Computed values

PBEsol+DMFT predicts that tetragonal CrFeV₄ [P4/mmm] has a calculated electronic band gap of 0.0 eV.
HSE06 gives tetragonal HfNi₄ [I4/m] (in the unit cell of TaNi₄) a calculated electronic band gap of 0.0 eV.
DD-r2SCANH gives LaBiO2Br2 [P4mm] a calculated electronic band gap of 3.5 eV.
rMGGAC predicts that cubic AgMg₂Sb [Fm-3m] has a calculated electronic band gap of 0.0 eV.
HSE06 gives tetragonal BaO₂ [I4/mmm] (ε_[001] = +0.75%, uniaxial) a calculated electronic band gap of 3.8 eV.
LDA gives In3Al3NP5 [P3m1] (at 1.5 GPa) a calculated electronic band gap of 0.0 eV.
PBEsol gives cubic RuTa₃ [Pm-3n] a calculated electronic band gap of 0.0 eV.
HSE06 predicts that monoclinic BiK₄Pb₂Sb₃ [Cm] has a calculated electronic band gap of 0.5 eV.